W(CO)6 adsorbed on fluorinated monoclinic HfO2(-111), with 18.3 F per nm², coverage 0.76 per nm², intact by r2SCAN+rVV10 (remark: the surface is metastable, as it has a lower form; a bond of the surface opens) → shortest bond length between an O atom of the adsorbate and an Hf atom of the surface 2.43 Å, largest adsorption-induced change in W-C bond length -0.059 Å, largest adsorption-induced change in C-O bond length 0.024 Å